First-principles data

TiNbAlC (P-3m1) (P-3m1 order with 17% unlike pairs) was studied in PET-MAD-S 1.6 (machine-learned potential), where its energy relative to the P-3m1 ordering with 0% unlike pairs equals -15.02 meV/atom.